{"compound": "Ti(001)", "space_group": "#225", "system": "10.3 Å film", "expt.": "Ti (phase not stated): mean surface energy = 1.69 J/m² (solid-vapor, at the melting point)", "method": "PET-OMat-S (machine-learned potential)", "surface energy per unit area [J/m²]": 1.39}
{"compound": "Al₂RhRu(110)", "space_group": "#123", "system": "10.5 Å film", "method": "PET-OMat-S (machine-learned potential)", "surface energy per unit area [J/m²]": 2.05}
{"compound": "Cu₆Ni(100)", "space_group": "#12", "system": "4.2 Å film", "method": "DFT (PBE)", "surface energy per unit area [J/m²]": 1.51}
{"compound": "InNaSe₂(112̄0)", "space_group": "#166", "system": "5.9 Å film", "method": "DFT-LDA", "remark": "doubtful: it includes the strain energy of another functional's geometry", "surface energy per unit area [J/m²]": 0.63}
{"compound": "Si2CGe", "space_group": "Pmn21", "system": "(100) surface, 6.7 Å film", "method": "DFT-LDA", "surface energy per unit area [J/m²]": 1.36}
{"compound": "NbLiO₃(001)", "space_group": "#15", "system": "4.9 Å film", "method": "SevenNet-0 (machine-learned potential)", "surface energy per unit area [J/m²]": 1.26}
{"compound": "hcp Ni", "space_group": "P63/mmc", "system": "(0001) surface, 10.0 Å film", "expt.": "Ni (Fm-3m): mean surface energy = 1.94 J/m² (at melting point, in vacuum, zero creep)", "method": "r2SCAN meta-GGA", "remark": "doubtful: it includes the strain energy of another functional's geometry", "surface energy per unit area [J/m²]": 2.05}
{"compound": "hexagonal close-packed Ag(0001)", "system": "9.4 Å film", "expt.": "Ag (Fm-3m): mean surface energy = 1.14 J/m²", "method": "DFT (PBEsol)", "surface energy per unit area [J/m²]": 1.03}